Simulation summary

Ga2O3 in the amorphous phase, O atom (neighbours Ga at 1.87 Å (which has 4 O), Ga at 1.88 Å (5 O), Ga at 1.89 Å (4 O); 2.4 Å from the defect) at an O vacancy (charge 0; the missing O was bonded to 4 Ga; nearest metals Ga at 1.5 Å, Ga at 1.8 Å, Ga at 2.3 Å, Ga at 2.3 Å and Ga at 3.4 Å), spectrum broadened by 1 eV, photon energies calibrated using the experimental ZnO peak
functional: r2SCAN with half a core hole
remark: not checked against measurements; a learned potential made the glass
σ_peak (O K-edge absorption, 1st of 3 peaks): 1.17 Mb
peak absorption cross section at the oxygen K edge (2nd peak out of 3): 0.81 Mb
oxygen K-edge X-ray absorption cross section at peak 3 of 3: 0.65 Mb

CH3NC(CH3)(O)NCH3_ads → Me-amd_ads + O_ads on the (111) face of Ni, Me-amd: N,N'-dimethylacetamidinate
functional: harmonic transition-state theory on optB88-vdW//rev-vdW-DF2
remark: the same calculation in rev-vdW-DF2 missed its lab check on barriers
log10(k1/s⁻¹), forward step, T = 200 °C: 9.7
log10(k1/s⁻¹), forward step, T = 300 °C: 10.3
log10(k1/s⁻¹), forward step, T = 400 °C: 10.8
log10 of the reverse rate constant in s⁻¹ at 300 °C, per site at unit coverages: -2.5

Pt-Al compound Pt2Al3 (P-3m1, No. 164), Pt_Al defect, Al site with multiplicity 1 and Wyckoff letter a
functional: PBEsol + defect scattering theory
remark: not checked against measurements; spin-orbit coupling would change it
direction-averaged residual resistivity per atomic percent in the dilute limit: 23.4 μΩ cm per at.%

Si-O bond-breaking step in wet etching of SiO2 (modeled by the Si(OSiH3)2F-OSiH3 cluster) by liquid water, microsolvated by 3 additional waters, in pure water, associative channel
functional: PBE0-D3(BJ)/SMD//B3LYP-D4
remark: this method missed its lab check
reactant-complex free energy at 25 °C, referenced to the free reactants: 23.2 kJ mol⁻¹
free energy of the Si–O bond-forming transition state TS1 relative to the isolated reactants at 25 °C: 51.5 kJ mol⁻¹
Gibbs free energy of the first intermediate (adduct) relative to the separated reactants at 25 °C: 42.2 kJ mol⁻¹
G_rel of the 2nd TS (2 H transfers, T = 25 °C, zero at isolated reactants): 62.0 kJ mol⁻¹
ΔG(separated reactants → adduct Int2) at 25 °C: 59.0 kJ mol⁻¹
G_rel of the 3rd intermediate (adduct, T = 25 °C, zero at isolated reactants): 52.6 kJ mol⁻¹

InGaZnO4 in the amorphous phase, O atom (bonded to 1 Ga and 2 Zn; 3.78 Å from the defect) at interstitial H (charge -1; as a hydroxyl; nearest metals Zn at 2.6 Å, Zn at 2.7 Å, In at 2.7 Å, Ga at 3.1 Å and Ga at 3.3 Å)
functional: r2SCAN meta-GGA
remark: such values missed their lab check; a learned potential made the glass; metals trap two of the electrons, and in HSE06 such forms are almost never as stable as charge +1; includes a lasting rearrangement of the glass
¹⁷O quadrupole coupling C_Q (eQV_zz/h): 4.94 MHz
asymmetry parameter η of the electric field gradient tensor: 0.31

zinc-blende GeSi, In_Ge defect
functional: r2SCAN meta-GGA
Bader charge of the In atom in charge state 0: 0.27 e
Bader charge of the In atom in charge state -1: 0.25 e

amorphous In-Ga-Zn oxide (In:Ga:Zn = 1:3:6), O atom (bonded to 1 Ga and 3 Zn; 3.90 Å from the defect) at an O vacancy (charge +2; the missing O was bonded to 1 In and 2 Zn; nearest metals In at 2.1 Å, Zn at 2.3 Å, Zn at 3.0 Å, Ga at 3.3 Å and Zn at 3.4 Å)
functional: r2SCAN meta-GGA
remark: such values missed their lab check; a learned potential made the glass
¹⁷O quadrupole coupling C_Q (eQV_zz/h): -3.49 MHz
asymmetry parameter η of the electric field gradient tensor: 0.34

reaction MoOCl4(g) + 1/2 (CH3)3CNH2(g) → Mo(s) + 1/2 CH3CN(g) + CO(g) + 4 HCl(g)
functional: rev-vdW-DF2
remark: this method missed its lab check, putting depositions too far uphill
reaction energy without zero-point or thermal corrections: 3.95 eV
ΔG_rxn (200 °C, each gas at 1 bar): 0.75 eV
ΔG_rxn (300 °C, each gas at 1 bar): 0.18 eV
ΔG_rxn (400 °C, each gas at 1 bar): -0.38 eV

c-C5H5(a) → c-[CCHCHCHCH](a) + H(a) on NbSi2(10-12) (Si-terminated)
functional: rev-vdW-DF2
remark: this method missed its lab check
Ea from the adsorbed reactant: 0.97 eV

isolated slab with 3 metal-atom layers built from bulk P42/nmc Hf0.5Zr0.5O2 in the (001) orientation, indices defined for lattice constants 3.6, 3.6, 5.2 Å, hafnium and zirconium occupying alternate planes, nothing adsorbed
functional: r2SCAN+rVV10
remark: not checked against measurements
interlayer separation Δz between cation planes 1 and 2 (plane 1 at the surface, two-face average): 2.647 Å

monoclinic HfO2 (P21/c, No. 14), Mn_Hf defect, ground-state configuration in each charge state
functional: r2SCAN meta-GGA
remark: the supercell may bias an open shell's anisotropy; not checked against measurements
slope of defect formation energy vs. (001) biaxial tensile strain, charge state -2, Fermi level at VBM: -104 meV/%
dE^f/dε under [100] uniaxial tension, charge state -2, EF = EV: -100 meV/%

pair of neutral As and Ta atoms in vacuum, energies in the center-of-mass system, collision at zero impact parameter, lowest state found
functional: scalar-relativistic LDA
remark: not checked against measurements
apsis of the collision at 300 eV: 0.893 Å
apsis of the collision at 1000 eV: 0.666 Å
apsis of the collision at 3000 eV: 0.4914 Å

diamond cubic Si (Fd-3m), B on Si's site next to S on Si's site, charge 0, spin 1/2, about C3v symmetry, nucleus: Si with 4 Si at 2.36 Å, 9.33 Å from the atom with the most spin, mean of 3 alike
functional: HSE06 hybrid DFT
remark: probably depends on the cell's size
spin-up minus spin-down electron count in the atom's Voronoi cell: 0.004 electrons
Ns↑ − Ns↓ in the atom's PAW sphere: 0.002 electrons

outward diffusion of H at the Si-terminated IrSi(011) surface, axes b < a < c, 1.3 H atoms/nm², from its most stable site 2.15 to 4.3 Å deep to that up to 2.15 Å deep, no tunneling
functional: rev-vdW-DF2 + harmonic transition-state theory
remark: not checked against measurements; a whole plane shifted sideways, so it may depend on the slab's size
decadic logarithm of the 200 °C rate coefficient in s⁻¹: 8.8
decadic logarithm of the 300 °C rate coefficient in s⁻¹: 9.5
decadic logarithm of the 400 °C rate coefficient in s⁻¹: 10.0

an extra Mg atom in amorphous Al2SiO5, charge +2, Fermi level at mid-gap, mean over cells' lowest sites
functional: HSE06 on r2SCAN geometries
remark: not checked against measurements; a learned potential made the glass
dissolution energy with respect to a free Mg atom: -4.08 eV

single Mo interstitial in amorphous SiOₓ, x = 1.5, Fermi level in the centre of the gap
functional: r2SCAN meta-GGA
remark: not checked against measurements; the glass is a bond-switching model; no lower charge was tried
lowest-energy charge state: 0.00 e